{"formula": "F⁻-induced scission of the Si-Br bond of the halogen-etched Si model cluster SiH2(SiH3)-Br in water", "case": "3 further explicit waters, etchant at 1 mol/L, associative path", "xc": "LC-ωPBE-D3(BJ)/SMD//B3LYP-D4", "remark": "this method missed its lab check; the change with temperature is unreliable; rough, as its top isn't a saddle", "log10 of the reaction rate per bond in 1/s from the Eyring equation at 80 °C with 1 M etchant": 6.5}
{"formula": "Ga-O bond breaking by H2O in the water-solvated Ga(OH)F(H2O)-OGa(OH)2(H2O) cluster model of Ga2O3", "case": "3 further explicit waters, in pure water, hydrolysis", "xc": "r2SCAN-D4/SMD//B3LYP-D4", "remark": "this method missed its lab check; the change with temperature is unreliable; the metal has fewer neighbors than in many solids, so may react far more easily than its film; the metal may hold too few waters; ωB97M-V's barriers on metals are below measured ones; forms with a further bridge, which can be much lower, were left out", "log10 of the reaction rate per bond in 1/s from the Eyring equation for pure water at 80 °C": 8.8, "log10 of the reaction rate per bond in 1/s from the Eyring equation for pure water at 160 °C": 8.9}
{"formula": "Si-Si oxidation by H2O2(aq) at SiF2-Si (edge of H-passivated Si10 cage, Si(100) cluster model)", "case": "3 further explicit waters, etchant at 1 mol/L, multistep oxidation", "xc": "r2SCAN-D4/SMD//B3LYP-D4", "remark": "this method missed its lab check; the change with temperature is unreliable", "log10 of the reaction rate per bond in 1/s from the Eyring equation at 80 °C with 1 M etchant": 6.7}
{"formula": "the aqueous cleavage of the B-F bond of [B(OH)F2-F]⁻ by water", "case": "3 further explicit waters, in pure water, dissociative path", "xc": "ωB97M-V/C-PCM//B3LYP-D4", "remark": "this method missed its lab check; the change with temperature is unreliable; rough, as its top isn't a saddle", "log10 of the reaction rate per bond in 1/s from the Eyring equation for pure water at 80 °C": -2.3, "log10 of the reaction rate per bond in 1/s from the Eyring equation for pure water at 160 °C": -0.7}
{"formula": "the aqueous cleavage of the Si-O bond of SiF-O at a corner of the cage Si4O6, whose other corners bear H (a cluster model of SiO2) by F⁻", "case": "3 further explicit waters, etchant at 1 mol/L, associative path", "xc": "ωB97M-V/C-PCM//B3LYP-D4", "remark": "this method missed its lab check; the change with temperature is unreliable; rough, as its top isn't a saddle", "log10 of the reaction rate per bond in 1/s from the Eyring equation at 80 °C with 1 M etchant": 4.5}
{"formula": "aqueous reaction SiF3-OB(OH)3⁻ + HF (Si–O cleavage, cluster model of borosilicate glass)", "case": "3 further explicit waters, etchant at 1 mol/L, associative path", "xc": "ωB97M-V/C-PCM//B3LYP-D4", "remark": "this method missed its lab check; the change with temperature is unreliable", "log10 of the reaction rate per bond in 1/s from the Eyring equation at 80 °C with 1 M etchant": 8.9}
{"formula": "Si-Br cleavage reaction between the HF2⁻ anion and halogen-etched silicon in aqueous media (cluster model: SiH(SiH3)2-Br)", "case": "3 further explicit waters, etchant at 1 mol/L, associative path", "xc": "ωB97M-V/C-PCM//B3LYP-D4", "remark": "this method missed its lab check; the change with temperature is unreliable", "log10 of the reaction rate per bond in 1/s from the Eyring equation at 80 °C with 1 M etchant": 1.9}
{"formula": "aqueous-phase scission of the gallium–arsenic bond in GaCl2(H2O)-AsH2 (a molecular model for GaAs) by HF", "case": "3 further explicit waters, etchant at 1 mol/L, a path on which the metal first binds the new group", "xc": "ωB97M-V/C-PCM//B3LYP-D4", "remark": "this method missed its lab check; the change with temperature is unreliable; the metal has fewer neighbors than in many solids, so may react far more easily than its film; the metal may hold too few waters; ωB97M-V's barriers on metals are below measured ones", "log10 of the reaction rate per bond in 1/s from the Eyring equation at 80 °C with 1 M etchant": 2.6}
{"formula": "the aqueous cleavage of the Zr-N bond of Zr(OH)3-NH2 (a cluster model of the oxidised surface of a nitride of Zr) by HCl", "case": "3 further explicit waters, etchant at 1 mol/L, its parts already together, a path on which the metal first binds the new group", "xc": "PBE0-D3(BJ)/SMD//B3LYP-D4", "remark": "this method missed its lab check; the change with temperature is unreliable; the metal has fewer neighbors than in many solids, so may react far more easily than its film; the metal may hold too few waters; ωB97M-V's barriers on metals are below measured ones", "common logarithm of the transition-state theory (TST) rate per bond per second with 1 molar pre-associated etchant at 80 °C": 5.1}
{"formula": "OH⁻-induced splitting of the Si–N bond of the water-solvated silicon nitride cluster SiF3-NHSiH3", "case": "3 further explicit waters, etchant at 1 mol/L, associative path", "xc": "ωB97M-V/C-PCM//B3LYP-D4", "remark": "this method missed its lab check; the change with temperature is unreliable; ωB97M-V's Si-N barriers are far below those from measured etch rates", "log10 of the reaction rate per bond in 1/s from the Eyring equation at 80 °C with 1 M etchant": 3.8}
{"formula": "aqueous cleavage of the Sn-O bond of Sn(OH)3-OSn(OH)2CH3 (a cluster model of a tin-oxo resist) by HF with H3O⁺", "case": "3 further explicit waters, etchant at 1 mol/L, its parts already together, a path on which the metal first binds the new group", "xc": "r2SCAN-D4/SMD//B3LYP-D4", "remark": "this method missed its lab check; the change with temperature is unreliable; the metal has fewer neighbors than in many solids, so may react far more easily than its film; the metal may hold too few waters; ωB97M-V's barriers on metals are below measured ones; forms with a further bridge, which can be much lower, were left out", "common logarithm of the transition-state theory (TST) rate per bond per second with 1 molar pre-associated etchant at 80 °C": 5.9}
{"formula": "B-O cleavage by aqueous HF2⁻ etchant in a BF2-OSi(OH)3 cluster model of BSG (borosilicate glass)", "case": "3 further explicit waters, etchant at 1 mol/L, associative path", "xc": "r2SCAN-D4/SMD//B3LYP-D4", "remark": "this method missed its lab check; the change with temperature is unreliable; rough, as its top isn't a saddle; a lower path may exist", "log10 of the reaction rate per bond in 1/s from the Eyring equation at 80 °C with 1 M etchant": -3.6}
{"formula": "reaction of H2PO4⁻(aq) with the low-k SiOCH model cluster Si(CH3)3-OSiH3 that cleaves the Si–O bond", "case": "3 further explicit waters, etchant at 1 mol/L, direct path with no adduct", "xc": "LC-ωPBE-D3(BJ)/SMD//B3LYP-D4", "remark": "this method missed its lab check; the change with temperature is unreliable", "log10 of the reaction rate per bond in 1/s from the Eyring equation at 80 °C with 1 M etchant": -6.4, "log10 of the reaction rate per bond in 1/s from the Eyring equation at 160 °C with 1 M etchant": -4.6}
{"formula": "the aqueous cleavage of the Ga-N bond of Ga(OH)2(H2O)-NHGa(OH)2(H2O) (a cluster model of GaN) by two HF", "case": "3 further explicit waters, etchant at 1 mol/L, its parts already together, a path on which the metal first binds the new group", "xc": "LC-ωPBE-D3(BJ)/SMD//B3LYP-D4", "remark": "this method missed its lab check; the change with temperature is unreliable; rough, as its top isn't a saddle; the metal has fewer neighbors than in many solids, so may react far more easily than its film; the metal may hold too few waters; ωB97M-V's barriers on metals are below measured ones; forms with a further bridge, which can be much lower, were left out", "common logarithm of the transition-state theory (TST) rate per bond per second with 1 molar pre-associated etchant at 80 °C": 3.4}
{"formula": "aqueous-phase rupture of the Ge–N linkage in Ge(OH)3-NH2, a molecular model of surface-oxidised germanium nitride, by HF together with H3O⁺", "case": "3 further explicit waters, etchant at 1 mol/L, its parts already together, associative path", "xc": "ωB97M-V/C-PCM//B3LYP-D4", "remark": "this method missed its lab check; the change with temperature is unreliable", "common logarithm of the transition-state theory (TST) rate per bond per second with 1 molar pre-associated etchant at 80 °C": 4.3}
{"formula": "the aqueous cleavage of the Si-Si bond of Si(OH)3-SiH3 (a cluster model of silicon) by F⁻", "case": "2 further explicit waters, etchant at 1 mol/L, associative path", "xc": "LC-ωPBE-D3(BJ)/SMD//B3LYP-D4", "remark": "this method missed its lab check; the change with temperature is unreliable; B3LYP-D4 and ωB97M-V disagree, so the saddle may be misplaced", "log10 of the reaction rate per bond in 1/s from the Eyring equation at 80 °C with 1 M etchant": 2.6}
{"formula": "aqueous Si–N cleavage in a silicon nitride cluster model (ring Si(NH2)2NH(SiH2NH)2, site Si(NH2)2-NH, etching species OH⁻)", "case": "3 further explicit waters, etchant at 1 mol/L, associative path", "xc": "r2SCAN-D4/SMD//B3LYP-D4", "remark": "this method missed its lab check; the change with temperature is unreliable; ωB97M-V's Si-N barriers are far below those from measured etch rates", "log10 of the reaction rate per bond in 1/s from the Eyring equation at 80 °C with 1 M etchant": 2.6}
{"formula": "the aqueous cleavage of the Si-Cl bond of Si(SiH3)3-Cl (a cluster model of silicon after a halogen's etch) by acid hydrolysis with H3O⁺", "case": "3 further explicit waters, etchant at 1 mol/L, associative path", "xc": "PBE0-D3(BJ)/SMD//B3LYP-D4", "remark": "this method missed its lab check; the change with temperature is unreliable; probably too high, as the hydronium must stay beside the bond", "log10 of the reaction rate per bond in 1/s from the Eyring equation at 80 °C with 1 M etchant": -0.7, "log10 of the reaction rate per bond in 1/s from the Eyring equation at 160 °C with 1 M etchant": -0.2}
{"formula": "the aqueous cleavage of the Si-O bond of Si(CH(CH3)2)(OH)2-OSiH3 (a cluster model of a low-k film or a silane's monolayer) by acid hydrolysis with H3O⁺", "case": "3 further explicit waters, etchant at 1 mol/L, associative path", "xc": "PBE0-D3(BJ)/SMD//B3LYP-D4", "remark": "this method missed its lab check; the change with temperature is unreliable; probably too high, as the hydronium must stay beside the bond", "log10 of the reaction rate per bond in 1/s from the Eyring equation at 80 °C with 1 M etchant": -3.1, "log10 of the reaction rate per bond in 1/s from the Eyring equation at 160 °C with 1 M etchant": -2.0}
{"formula": "Si-Si bond breaking by a pair of HF molecules in water for silicon modeled as a SiH(SiH3)2-SiH3 cluster", "case": "3 further explicit waters, etchant at 1 mol/L, its parts already together, associative path", "xc": "PBE0-D3(BJ)/SMD//B3LYP-D4", "remark": "this method missed its lab check; the change with temperature is unreliable", "common logarithm of the transition-state theory (TST) rate per bond per second with 1 molar pre-associated etchant at 80 °C": -9.2}
{"formula": "the aqueous cleavage of the Si-Cl bond of SiCl3-Cl by acid hydrolysis with H3O⁺", "case": "3 further explicit waters, etchant at 1 mol/L, associative path", "xc": "ωB97M-V/C-PCM//B3LYP-D4", "remark": "this method missed its lab check; the change with temperature is unreliable; probably too high, as the hydronium must stay beside the bond", "log10 of the reaction rate per bond in 1/s from the Eyring equation at 80 °C with 1 M etchant": -3.9, "log10 of the reaction rate per bond in 1/s from the Eyring equation at 160 °C with 1 M etchant": -2.7}
{"formula": "the aqueous cleavage of the B-F bond of [B(OH)2F-F]⁻ by water", "case": "3 further explicit waters, in pure water, dissociative path", "xc": "PBE0-D3(BJ)/SMD//B3LYP-D4", "remark": "this method missed its lab check; the change with temperature is unreliable", "log10 of the reaction rate per bond in 1/s from the Eyring equation for pure water at 80 °C": 3.5, "log10 of the reaction rate per bond in 1/s from the Eyring equation for pure water at 160 °C": 3.8}
{"formula": "aqueous cleavage of the Ga-O bond of Ga(OH)2(H2O)-OIn(OH)2(H2O) (a cluster model of an oxide of In, Ga, Zn or Sn, such as IGZO or ITO) by HF2⁻", "case": "3 further explicit waters, etchant at 1 mol/L, a path on which the metal first binds the new group", "xc": "PBE0-D3(BJ)/SMD//B3LYP-D4", "remark": "this method missed its lab check; the change with temperature is unreliable; rough, as its top isn't a saddle; the metal has fewer neighbors than in many solids, so may react far more easily than its film; the metal may hold too few waters; ωB97M-V's barriers on metals are below measured ones; forms with a further bridge, which can be much lower, were left out", "log10 of the reaction rate per bond in 1/s from the Eyring equation at 80 °C with 1 M etchant": 10.3}
{"formula": "Si-N bond breaking by HF (aqueous, SiO_xN_y cluster model Si(OSiH3)(NH2)2-NHSiH3)", "case": "3 further explicit waters, etchant at 1 mol/L, associative path", "xc": "r2SCAN-D4/SMD//B3LYP-D4", "remark": "this method missed its lab check; the change with temperature is unreliable; probably overstates the barrier, as another protonated group would leave first; ωB97M-V's Si-N barriers are far below those from measured etch rates", "log10 of the reaction rate per bond in 1/s from the Eyring equation at 80 °C with 1 M etchant": 4.1}
{"formula": "aqueous cleavage of the Si-O bond of SiF3-OSO2OH (a cluster model of SiO2 in sulfuric acid) by F⁻", "case": "3 further explicit waters, etchant at 1 mol/L, associative path", "xc": "LC-ωPBE-D3(BJ)/SMD//B3LYP-D4", "remark": "this method missed its lab check; the change with temperature is unreliable", "log10 of the reaction rate per bond in 1/s from the Eyring equation at 80 °C with 1 M etchant": 9.1}
{"formula": "the aqueous cleavage of the Si-O bond of Si(CH3)(OH)2-OSiH3 (a cluster model of a low-k organosilicate) by water", "case": "3 further explicit waters, in pure water, associative path", "xc": "LC-ωPBE-D3(BJ)/SMD//B3LYP-D4", "remark": "this method missed its lab check; the change with temperature is unreliable", "log10 of the reaction rate per bond in 1/s from the Eyring equation for pure water at 80 °C": -4.8, "log10 of the reaction rate per bond in 1/s from the Eyring equation for pure water at 160 °C": -3.3}
{"formula": "the aqueous cleavage of the Ge-O bond of GeF3-OSiH3 (a cluster model of SiGe's oxide) by HF2⁻", "case": "3 further explicit waters, etchant at 1 mol/L, associative path", "xc": "r2SCAN-D4/SMD//B3LYP-D4", "remark": "this method missed its lab check; the change with temperature is unreliable", "log10 of the reaction rate per bond in 1/s from the Eyring equation at 80 °C with 1 M etchant": 5.6}
{"formula": "cleavage of the Si–Si bond in the Si cluster model Si(OH)3-SiH2OH by aqueous HF2⁻", "case": "3 further explicit waters, etchant at 1 mol/L, associative path", "xc": "r2SCAN-D4/SMD//B3LYP-D4", "remark": "this method missed its lab check; the change with temperature is unreliable", "log10 of the reaction rate per bond in 1/s from the Eyring equation at 80 °C with 1 M etchant": 2.5}
{"formula": "Si-N bond-breaking reaction in wet etching of silicon nitride by aqueous HF plus H3O⁺ (cluster model Si(NH2)F2-NHSiH3)", "case": "3 further explicit waters, etchant at 1 mol/L, its parts already together, associative path", "xc": "LC-ωPBE-D3(BJ)/SMD//B3LYP-D4", "remark": "this method missed its lab check; the change with temperature is unreliable; probably overstates the barrier, as another protonated group would leave first; ωB97M-V's Si-N barriers are far below those from measured etch rates", "common logarithm of the transition-state theory (TST) rate per bond per second with 1 molar pre-associated etchant at 80 °C": 4.9}
{"formula": "Ge–H bond-breaking reaction between HF and the GeH(GeH3)(OH)–H cluster model of Ge in water", "case": "3 further explicit waters, etchant at 1 mol/L, direct path with no adduct", "xc": "LC-ωPBE-D3(BJ)/SMD//B3LYP-D4", "remark": "this method missed its lab check; the change with temperature is unreliable; ωB97M-V's barriers for Ge and SiGe are far above those from measured etch rates", "log10 of the reaction rate per bond in 1/s from the Eyring equation at 80 °C with 1 M etchant": -7.4}
{"formula": "aqueous cleavage of the Si-O bond of SiF-O at a corner of the cage Si4O6, whose other corners bear H (a cluster model of SiO2) by HF", "case": "3 further explicit waters, etchant at 1 mol/L, associative path", "xc": "ωB97M-V/C-PCM//B3LYP-D4", "remark": "this method missed its lab check; the change with temperature is unreliable", "log10 of the reaction rate per bond in 1/s from the Eyring equation at 80 °C with 1 M etchant": 5.1}
{"formula": "breaking of the Al-O bond by HF(aq) in aluminum silicate modeled as the cluster Al(OH)2(H2O)-OSi(OH)3", "case": "3 further explicit waters, etchant at 1 mol/L, a path on which the metal first binds the new group", "xc": "DLPNO-CCSD(T)/CBS//B3LYP-D4 plus ωB97M-V/SMD solvation", "remark": "this method missed its lab check; the change with temperature is unreliable; the metal has fewer neighbors than in many solids, so may react far more easily than its film; the metal may hold too few waters; ωB97M-V's barriers on metals are below measured ones; forms with a further bridge, which can be much lower, were left out", "log10 of the reaction rate per bond in 1/s from the Eyring equation at 80 °C with 1 M etchant": 5.9}